Calculated properties

Q: What does hybrid DFT (HSE06) give for the (10-10) surface of InGeO3 [P-31m] (13.9 Å film)?
A: The EA is 3.68 eV.

Task: estimate the hybrid DFT (HSE06) result for a (11-20) slab of Ga$_3$InPAs$_3$ [R3m, no. 160] (8.1 Å thick layer).
Answer: EA 3.72 eV

Task: estimate the DFT (LDA) result for a (010) slab of PtNa$_2$S$_2$ [Immm, no. 71] (13.2 Å thick layer).
Answer: EA 4.43 eV

Q: What does HISS give for a (11-20) slab of TlGeSbBr$_6$ [P312, no. 149] (14.3 Å thick layer)?
A: The EA is 3.52 eV.

Task: estimate the EV93 result for a (110) slab of CsCl$_2$ [I4/mmm, no. 139] (10.0 Å thick layer).
Answer: EA 2.74 eV

Q: What does PBEsol+D3(BJ) give for a (010) slab of AgGeSiP$_3$ [Cm, no. 8] (7.5 Å thick layer)?
A: The EA is 5.04 eV.

Q: What does DFT (PBEsol) give for a (110) slab of Nb$_2$SnBaO$_8$ [C2/m, no. 12] (10.0 Å thick layer)?
A: The EA is 2.93 eV.

Q: What does HISS give for a sheet of Bi$_5$SbS$_2$Te$_7$ [Cm, no. 8] (2-layer stack) (remark: doubtful)?
A: The EA is 4.49 eV.